Computed values

We ran r²SCAN on a Fe-for-Si substitution (FeSi) in 4H-silicon carbide (space group P63mc) (4H polytype, hexagonal (h) Si site, charge +1, 1 unpaired electron) and found that its Fe-C bond length (4 nearest C atoms) is 1.89 Å and its harmonic iron–carbon stretch constant for the 4 closest carbon atoms is 9.3 eV/Å².